crystal & space group & system & functional & result \\
\hline
GaInScN3 & P3m1, trigonal & -0.75% uniaxial deformation along [0001] & GGA-PBEsol & strain energy 0.718 meV per atom; uniaxial stress (+ tensile, − compressive) -2.678 GPa \\
Sn3SeTe2 & P-3m1, trigonal & - & r²SCAN & G_VRH 30.36 GPa; VRH-averaged elastic modulus E 74.95 GPa; single-crystal elastic constant C11 85.71 GPa; single-crystal elastic constant C12 21.68 GPa; single-crystal elastic constant C13 34.56 GPa; single-crystal elastic constant C33 70.54 GPa \\
LaLi3Sb2 & P-3m1, trigonal & lattice parameters set to Li3LaBi2 values & HSE & computed electronic band gap 0.5 eV \\
RuNO2F6 & Cmmm & at 6 GPa & CHGNet 0.3.0+D3(BJ) (machine-learned potential) & atomic volume 11 A^3/atom \\